The (10-10) surface of Ni2Cu3Al3 (P-62m) (11.2 Å film) was studied in r2SCAN, where its γ_surf equals 2.0 J m-2.
The (110) facet of AuZr₂B₂ (Cmmm) (12.2 Å film) was studied in HSE06 (remark: doubtful: it includes the strain energy of another functional's geometry), where its γ_surf equals 2.6 J m-2.
Within r2SCAN, the (11-20) facet of GaSb (gallium(III) antimonide) (R-3m) (8.7 Å film) is found to have a γ_surf of 0.6 J m-2.
The (100) facet of HfFeMnSi₂ (I-4m2) (3.7 Å film) was studied in r2SCAN (remark: doubtful: it includes the strain energy of another functional's geometry), where its γ_surf equals 2.3 J m-2.
The (110) facet of CuNiScMg (F-43m) (4.4 Å film) was studied in LDA (remark: doubtful: it includes the strain energy of another functional's geometry), where its γ_surf equals 1.6 J m-2.
The (110) facet of RhKCs₂Cl₆ (Fm-3m) (7.4 Å film) was studied in HISS+SOC (remark: doubtful: it includes the strain energy of another functional's geometry), where its γ_surf equals 0.2 J m-2.
The (110) surface of In6GaBi2 (C2/m) (9.3 Å film) was studied in r2SCAN, where its γ_surf equals 0.3 J m-2.
The (010) facet of SnAu₂SrSe₄ (I222) (11.8 Å film) was studied in r2SCAN, where its γ_surf equals 0.3 J m-2.
Within PBEsol, the (10-10) facet of VCo (P6₃/mmc) (4.1 Å film) is found to have a γ_surf of 3.2 J m-2.
The (010) facet of Al₄Mg₂Sr₃ (C2/m) (4.8 Å film) was studied in vdW-DF3-opt1 (remark: doubtful: it includes the strain energy of another functional's geometry), where its γ_surf equals 0.7 J m-2.
Within vdW-DF2, the (100) facet of Pt₈Co (I4/mmm) (4.1 Å film) (remark: doubtful: it includes the strain energy of another functional's geometry) is found to have a γ_surf of 1.3 J m-2.
The (010) facet of Pu (plutonium) (Fddd) (9.7 Å film) was studied in r²SCAN+SOC (remark: doubtful: it includes the strain energy of another functional's geometry), where its γ_surf equals 1.9 J m-2.
The (001) facet of Bi₄SnSc₅ (I4/m) (8.9 Å film) was studied in HSE06 (remark: doubtful: it includes the strain energy of another functional's geometry), where its γ_surf equals 0.6 J m-2.
The (11-20) surface of Nb4CuGaC2 (P-6m2) (6.2 Å film) was studied in PBEsol, where its γ_surf equals 2.6 J m-2.
Within PBEsol, the (100) facet of In₂Cu₃Pd₄ (C2/m) (8.0 Å film) is found to have a γ_surf of 1.5 J m-2.
The (010) surface of AgCu5 (Amm2) (5.3 Å film) was studied in PBEsol, where its γ_surf equals 1.6 J m-2.
The (11-20) surface of HfTiNbN3 (P3m1) (9.3 Å film) was studied in SevenNet-0 (machine-learned potential), where its γ_surf equals 2.0 J m-2.
The (001) surface of gamma-LiFeO2 (I41/amd) (6.1 Å film) was studied in r2SCAN, where its γ_surf equals 0.9 J m-2.
The (110) facet of BeGeSb₂ (I-42d) (4.1 Å film) was studied in r²SCAN+D3(BJ), where its γ_surf equals 0.8 J m-2.
Within r²SCAN+SOC, the (110) facet of Mo₂TaTi (P4mm) (11.1 Å film) (remark: doubtful: it includes the strain energy of another functional's geometry) is found to have a γ_surf of 2.6 J m-2.
The (010) facet of Al₂Ba₃Ge₄ (C2/m) (8.7 Å film) was studied in PBEsol, where its γ_surf equals 0.8 J m-2.
The (100) facet of PdLaGeP (P4/nmm) (6.2 Å film) was studied in r²SCAN+SOC (remark: doubtful: it includes the strain energy of another functional's geometry), where its γ_surf equals 1.3 J m-2.
Within PBEsol, the (10-10) surface of ScZnIn (P-62m) (6.6 Å film) is found to have a γ_surf of 1.3 J m-2.
The (010) facet of Al₂GaPSb₂ (Cm) (10.5 Å film) was studied in WC (remark: doubtful: it includes the strain energy of another functional's geometry), where its γ_surf equals 0.7 J m-2.